orthorhombic barium neodymium cadmium selenide (Ba4Nd2Cd3Se10) (space group Cmc21) was studied in r2SCAN+rVV10, where its VB1–VB2 splitting equals 0.00 eV. Within r2SCAN meta-GGA, orthorhombic cesium palladium aluminum fluoride (CsPdAlF6) (space group Pnma) is found to have a formation energy from the elements of -2.93 eV/atom. Ba3Sr2In4 (space group P-3m1) was studied in r2SCAN meta-GGA, where its wavelength of the dip in R(λ) equals 720 nm and its reflectivity at the bottom of the spectral dip equals 57 %. rhombohedral palladium rhodium selenide (Pd3RhSe8) (space group R-3m) was studied in r2SCAN+rVV10, where its ρλ product along the least favorable axis equals 53.3 ×10⁻¹⁶ Ω m². rhombohedral intermetallic NiPt2Ag (space group R-3m) was studied in r2SCAN meta-GGA, where its minimum Ni–Pt interatomic distance equals 2.59 angstrom and its smallest silver–silver separation d_min equals 2.76 angstrom. triclinic BaSrCaWO6 (space group P-1) was studied in r2SCAN meta-GGA, where its VB1–VB2 splitting equals 0.00 eV. Within r2SCAN meta-GGA, monoclinic hafnium titanium phosphide (Hf2Ti3P2) (space group C2/m) is found to have a computed band gap of 0.00 eV. Within r2SCAN+rVV10, orthorhombic potassium tin tribromide (KSnBr3) (space group Cmcm) is found to have a V/N of 32.9 Å3/atom. orthorhombic CuPO3 (space group Pbcm) was studied in r2SCAN+rVV10, where its formation energy from the elements equals -1.65 eV/atom. Within r2SCAN meta-GGA, orthorhombic intermetallic La6RuAg5 (space group Cmmm) is found to have a real relative permittivity (n² − k²) at 633 nm of 0.09 and an absorptive part ε2 of the complex permittivity for 633 nm light of 17. Within r2SCAN+rVV10, rhombohedral intermetallic BaGa (space group R-3m) is found to have a bulk elastic modulus of 20 GPa. cubic intermetallic ZrMoMn4 (space group F-43m) was studied in r2SCAN meta-GGA, where its real relative permittivity (n² − k²) at 633 nm equals 2.7 and its absorptive part ε2 of the complex permittivity for 633 nm light equals 26. LiCl (space group P63mc) was studied in r2SCAN meta-GGA, where its size of the Cl NMR quadrupolar coupling CQ equals 0.251 MHz and its highest ν_NQR(Cl) equals 0.126 MHz. Ta2WGa2 (space group P4/mbm) was studied in r2SCAN meta-GGA, where its EFG tensor eigenvalue Vzz for Ta equals -5.91 ×10²¹ V/m², its Ta-site field-gradient asymmetry parameter equals 0.15, its size of the Ta NMR quadrupolar coupling CQ equals 453 MHz, its highest ν_NQR(Ta) equals 96.8 MHz, its EFG tensor eigenvalue Vzz for W equals 9.48 ×10²¹ V/m² and its W-site field-gradient asymmetry parameter equals 0.00. FrPrTe2 (space group R-3m) was studied in r2SCAN+rVV10, where its VB1–VB2 splitting equals 0.00 eV. Within r2SCAN meta-GGA, monoclinic intermetallic Sc2Pd8Au (space group C2/m) is found to have a V/N of 15.9 Å3/atom. Within r2SCAN meta-GGA, tetragonal intermetallic Sc6NiRu (space group I4/mmm) is found to have a computed band gap of 0.00 eV. Within HSE06 hybrid DFT, trigonal LaTiTeO6 (space group P-31c) is found to have a computed direct band gap of 0.99 eV. Within r2SCAN meta-GGA, Ni5Sn (space group C2/m) is found to have a d ln M/d ln V of 2.69 and an inverse volume compressibility of 188 GPa. Within r2SCAN+rVV10, orthorhombic Rb5PSe4Cl2 (space group Amm2) is found to have a hole effective mass along the b axis of 1.3 m_e and an effective hole mass along the crystallographic c axis of 2.1 m_e. Within r2SCAN with spin–orbit coupling, BaBiO2I (space group Cmcm) is found to have a spin splitting ΔEVB of 0.00 meV, an α (VB spin splitting) of 0.00 eV Å, a conduction band spin-splitting energy of 0.00 meV and a coefficient α of the linear-in-k spin splitting in the conduction band of 0.00 eV Å. orthorhombic Ba7In2SbN2 (space group Cmmm) was studied in r2SCAN+rVV10, where its d ln M/d ln V equals 0.29 and its inverse volume compressibility equals 33.7 GPa. Within r2SCAN meta-GGA, Sc4Ge3 (space group I-43d) is found to have an interband ε2 at 3 eV of 14 and an interband ε2 at 5 eV of 7.5. Within r2SCAN meta-GGA, cubic niobium cobalt silicide (Nb3Co6Si2) (space group Im-3m) is found to have an average net Bader charge per Nb atom of 1.02 e, an average net Bader charge per Co atom of -0.46 e and an average net Bader charge per Si atom of -0.16 e. tetragonal silver copper iodide (Ag3CuI4) (space group I-42m) was studied in HSE06 hybrid DFT, where its computed direct band gap equals 2.43 eV, its computed energy gap including spin-orbit interaction equals 2.18 eV and its computed spin-orbit-corrected direct band-gap energy equals 2.18 eV. Within r2SCAN meta-GGA, monoclinic intermetallic Ca8In2Sn (space group C2/m) is found to have a magnetic moment at the Sn site of -0.04 Bohr magnetons. trigonal Ti4Al2ON (space group P-3m1) was studied in r2SCAN meta-GGA, where its interband ε2 at 0.5 eV equals 46, its interband ε2 at 0.75 eV equals 29, its interband ε2 at 1 eV equals 26, its interband ε2 at 1.25 eV equals 23, its interband ε2 at 1.5 eV equals 27 and its interband ε2 at 2 eV equals 19. orthorhombic intermetallic Sc5HfIr6 (space group Immm) was studied in r2SCAN meta-GGA (remark: elastically unstable), where its elastic tensor component C11 equals 299 GPa, its elastic tensor component C12 equals 138 GPa, its elastic tensor component C13 equals 119 GPa, its elastic tensor component C22 equals 279 GPa, its elastic tensor component C23 equals 138 GPa and its elastic tensor component C33 equals 298 GPa. Within r2SCAN meta-GGA, ScCo2B6 (space group Immm) is found to have a size of the Co NMR quadrupolar coupling CQ of 27.5 MHz and a highest ν_NQR(Co) of 5.69 MHz. AlSiO3(OH) (space group P21/c) was studied in r2SCAN meta-GGA, where its size of the H NMR quadrupolar coupling CQ equals 0.173 MHz, its highest ν_NQR(H) equals 0.132 MHz, its EFG tensor eigenvalue Vzz for Si equals 3.49 ×10²¹ V/m² and its Si-site field-gradient asymmetry parameter equals 0.91. Within r2SCAN+U, Cu4O(PO4)2 (space group Pnma) is found to have a computed direct band gap of 2.04 eV. Within HSE06 hybrid DFT, monoclinic iron gallium chloride (FeGa2Cl8) (space group C2/c) is found to have a computed band gap of 3.90 eV.